orthorhombic GeSe (201) surface / r²SCAN+D4 / surface energy 0.31 J/m²